DFT results

Task: estimate the DFT (r2SCAN) result for a-Co72P19B9 (remark: a learned potential made the glass).
Answer: harmonic heat capacity at 500 K 0.480 J g⁻¹ K⁻¹ and harmonic heat capacity at 600 K 0.488 J g⁻¹ K⁻¹